crystal & space group & case & method & Ta magnetic moment in the lowest-energy configuration [Bohr magnetons] \\
\hline
AlIr & Pm$\bar{3}$m, #221 & vacancy-assisted tantalum migration, Ir-site substitutional–vacancy pair, vacancy also on the Ir site & optB86b-vdW on r2SCAN geometries & 0 \\